Computed values

Calculations on diamond-cubic Ge in Fd-3m with GFN1-xTB (tight binding) yield a shear modulus (Hill average) of 32.60 GPa, a Young's modulus (Hill average) of 84.57 GPa, an elastic constant C11 of 103.9 GPa, an elastic constant C12 of 52.39 GPa, an elastic constant C44 of 38.17 GPa and a Poisson's ratio (Hill average) of 0.297. Experimentally, it has a shear modulus of 52 GPa (diamond cubic, 300 K, square root of c44(c11-c12)/2 from single-crystal constants), a Young's modulus of 130 GPa, a C11 of 129.2 GPa (diamond, single crystal), a C12 of 48 GPa (single crystal, 300 K), a C44 of 67.1 GPa (diamond structure) and a Poisson's ratio of 0.279.
With PET-OMAD-S (machine-learned potential), we obtain for TaMoN2 in P-3m1 a shear modulus (Hill average) of 202.1 GPa, a Young's modulus (Hill average) of 504.7 GPa, an elastic constant C11 of 518.5 GPa, an elastic constant C12 of 218.8 GPa, an elastic constant C13 of 214.9 GPa and an elastic constant C33 of 703.3 GPa.
With MACE-MPA-0 (machine-learned potential), we obtain for AgCuGeSe3 in Cm a shear modulus (Hill average) of 15.26 GPa and a Young's modulus (Hill average) of 41.46 GPa.
Calculations on Pb6SeS5 in #12 with PET-OMat-S (machine-learned potential) yield a shear modulus (Hill average) of 25.34 GPa, a Young's modulus (Hill average) of 64.83 GPa, a Poisson's ratio (Hill average) of 0.279, a longitudinal speed of sound in a polycrystal of 3.333 km/s, a transverse speed of sound in a polycrystal of 1.845 km/s and an elastic Debye temperature of 202.6 K.
With PBE, we obtain for Na3LiBrCl3 in #160 a shear modulus (Hill average) of 3.99 GPa, a Young's modulus (Hill average) of 11.13 GPa, a highest zone-centre vibration of the computed cell of 288.5 cm⁻¹, an energy of mixing from Na3LiBr4 and Na3LiCl4 in the P-43m structure of 2.421 meV/atom, a Poisson's ratio (Hill average) of 0.394 and a longitudinal speed of sound in a polycrystal of 3.496 km/s.
Calculations on LiSrAlIn2P4 in #111 with PET-OMat-S (machine-learned potential) yield a shear modulus (Hill average) of 14.82 GPa, a Young's modulus (Hill average) of 40.45 GPa, a highest zone-centre vibration of the computed cell of 437.2 cm⁻¹, a Poisson's ratio (Hill average) of 0.365, a longitudinal speed of sound in a polycrystal of 4.487 km/s and a transverse speed of sound in a polycrystal of 2.071 km/s.
With MACE-MPA-0 (machine-learned potential), we obtain for NaH3SeO5 in #9 a shear modulus (Hill average) of 11.23 GPa, a Young's modulus (Hill average) of 29.02 GPa, a highest zone-centre vibration of the computed cell of 3436 cm⁻¹, a Poisson's ratio (Hill average) of 0.292, a longitudinal speed of sound in a polycrystal of 3.944 km/s and a transverse speed of sound in a polycrystal of 2.138 km/s.
Calculations on Si3Ge2Sn in Imm2 with PBEsol yield a shear modulus (Hill average) of 48.40 GPa, a Young's modulus (Hill average) of 119.0 GPa, a Poisson's ratio (Hill average) of 0.230, a Vickers hardness (empirical estimate) of 7.308 GPa and a longitudinal speed of sound in a polycrystal of 5.747 km/s.
With PET-MAD-S 1.6 (machine-learned potential), we obtain for ordered GeTe0.25S0.75 in #221 a shear modulus (Hill average) of 33.48 GPa, a Young's modulus (Hill average) of 84.63 GPa, a highest zone-centre vibration of the computed cell of 142.8 cm⁻¹, a Poisson's ratio (Hill average) of 0.264, a longitudinal speed of sound in a polycrystal of 4.626 km/s and a transverse speed of sound in a polycrystal of 2.620 km/s.
With MEAM (force field), we obtain for LiMg3 in #225 a shear modulus (Hill average) of 14.07 GPa, a Young's modulus (Hill average) of 36.45 GPa, an energy of mixing from Li and Mg in the Im-3m structure of -23.89 meV/atom and a Poisson's ratio (Hill average) of 0.295.
With PBEsol, we obtain for CsRbCu2O4 in #38 a shear modulus (Hill average) of 13.13 GPa, a Young's modulus (Hill average) of 34.96 GPa, a Poisson's ratio (Hill average) of 0.332, a longitudinal speed of sound in a polycrystal of 3.546 km/s, a transverse speed of sound in a polycrystal of 1.780 km/s and an elastic Debye temperature of 217.1 K.
With PET-MAD-S 1.6+D3(BJ) (machine-learned potential), we obtain for Mg2AsBr in #160 a shear modulus (Hill average) of 13.63 GPa, a Young's modulus (Hill average) of 35.76 GPa, an elastic constant C11 of 64.82 GPa, an elastic constant C12 of 35.39 GPa, an elastic constant C13 of 12.98 GPa and an elastic constant C33 of 45.49 GPa.